First-principles data

Al₃MnLa₂ (P6₃/mmc) by r²SCAN → magnetic moment 0.00 μ_B/atom
C₈H₁₃NO₅S (Cmc2₁) by r2SCAN+rVV10 → S quadrupolar coupling magnitude 31.7 MHz, highest-frequency S NQR line 16.1 MHz
Co₂Fe₃SbP₆O₂₄ (P1) by r2SCAN+U → log-log slope of magnetic moment versus volume 0.03, bulk modulus of elasticity 142 GPa
In₂ZnMgSr (I4mm) by r²SCAN → zz component of the In electric-field-gradient tensor in its principal axis system -7.70 ×10²¹ V/m², asymmetry parameter η of the In EFG tensor 0.16, In quadrupolar coupling magnitude 144 MHz, highest-frequency In NQR line 23.9 MHz
Au₃Y₂Ca (P4/mmm) by r²SCAN → small-sphere absorption in water over the 400–700 nm range 34 μm²/μm³, small-sphere absorption in water over the 700–1350 nm range 5.4 μm²/μm³
Sn₂CuLa₃ (Pnma) by r²SCAN → average QTAIM atomic volume of La 27.4 Å^3, average QTAIM atomic volume of Cu 21.3 Å^3, average QTAIM atomic volume of Sn 39.4 Å^3
Ba₄As₂ICl (P2/m) by r2SCAN+rVV10 → number of electrons in occupied 5p states per I atom 5.7, DOS-weighted average of E − E_VBM over occupied I 5p states -3.86 eV, number of electrons in occupied 3p states per Cl atom 5.8, DOS-weighted average of E − E_VBM over occupied Cl 3p states -4.37 eV
Zr₂Na₅F₁₃ (C2/m) by HSE → computed VBM–CBM gap 8.59 eV
PuCs₂I₂Cl₄ (I4/mmm) by r2SCAN+rVV10 shifted to the HSE06 gap → RI (long-wavelength limit) 1.87, electronic dielectric constant 3.51, index of refraction at 589 nm 1.96, birefringence Δn at long wavelengths 0.120, optical birefringence at 589 nm 0.174, direct optical absorption onset E_onset at 1 μm⁻¹ 2.73 eV
Ni₅ZnSe₈ (F4̄3m) by r²SCAN → mean atomic volume 18.5 Å3/atom
Sr2InSbO6 (Fm-3m) by r²SCAN → energy separation between the two highest valence bands 0.00 eV
Ga₃Sr (P6₃/mmc) by r²SCAN → colour parameter L* 82, a* value -2, CIELAB b* 5, chroma in the CIE L*a*b* colour space 5